Computed values

At the r²SCAN+rVV10 on rescaled r²SCAN geometries level, C trapped at a vacancy in Ir (Fm-3m) (vacancies in equilibrium, under 1 bar each of CH4 and H2, if no compound forms) (remark: not checked against measurements) shows a log10 of the equilibrium concentration of dissolved C in atoms per host atom at 100 °C of -51.8, a log10 of the equilibrium concentration of dissolved C in atoms per host atom at 400 °C of -26.1 and a log10 of the equilibrium concentration of dissolved C in atoms per host atom at 800 °C of -13.9. According to r²SCAN+rVV10 on rescaled r²SCAN geometries, interstitial C in NiAl (Pm-3m) (under 1 bar each of CH4 and H2, if no compound forms) (remark: not checked against measurements) has a log10 of the equilibrium concentration of dissolved C in atoms per host atom at 100 °C of -48.2, a log10 of the equilibrium concentration of dissolved C in atoms per host atom at 400 °C of -24.2 and a log10 of the equilibrium concentration of dissolved C in atoms per host atom at 800 °C of -12.9. According to r²SCAN+rVV10 on rescaled r²SCAN geometries, a carbon interstitial defect (C_i) in cubic palladium (Fm-3m) (p(CH4) = p(H2) = 1 bar, assuming no compound formation) (remark: the same calculation in r2SCAN missed its lab check on heats of solution; run without spin, though r2SCAN would give the crystal moments) has a log10 of the equilibrium concentration of dissolved C in atoms per host atom at 100 °C of -11.3 and a log10 of the equilibrium concentration of dissolved C in atoms per host atom at 400 °C of -3.9. At the r2SCAN level, a carbon interstitial defect (C_i) in cubic gold dialuminide (Fm-3m) (p(CH4) = p(H2) = 1 bar, assuming no compound formation) (remark: not checked against measurements) shows a log10 of the equilibrium concentration of dissolved C in atoms per host atom at 100 °C of -49.9, a log10 of the equilibrium concentration of dissolved C in atoms per host atom at 400 °C of -25.2 and a log10 of the equilibrium concentration of dissolved C in atoms per host atom at 800 °C of -13.4.